DFT results

eta-AuSn4 [Ccce, orthorhombic] by DFT (r2SCAN) → pressure derivative of the highest mode frequency 5.8 cm-1/GPa, Grüneisen constant of the highest-frequency vibration 2.60, lowest Grüneisen parameter among modes from 50 cm-1 upward 1.6, bulk modulus (K) 61 GPa
TiCr2AlC2 [P63/mmc] by DFT (r2SCAN) → pressure derivative of the highest mode frequency 4.1 cm-1/GPa, Grüneisen constant of the highest-frequency vibration 1.02, lowest Grüneisen parameter among modes from 50 cm-1 upward 0.89, bulk modulus (K) 166 GPa